Calculations on the (100) surface of Au4AgSn (C2/m) (9.6 Å film) with HISS yield a calculated E_gap of 0.00 eV.